Calculated properties

At the PBE0-D3(BJ)//ωB97X-D3(BJ) level, gaseous SePhCl (name: chloro(phenyl)selenium) (remark: not checked against measurements) shows a vertical ionization energy of 8.50 eV, an adiabatic ionization energy of 8.00 eV, a vertical electron affinity of 0.66 eV, an adiabatic electron affinity of 1.77 eV and an anion vertical detachment energy of 3.08 eV.

According to r²SCAN on HSE06 geometries, B on Si's site next to P on Si's site in HfSiO4 (space group I41/amd) (charge +1, spin 1/2, about Cs symmetry, nucleus: Hf with 8 O at 2.09 to 2.36 Å, 2.36 Å from the atom with the most spin) has a net spin on the atom (in its Voronoi cell) of -0.010 electrons.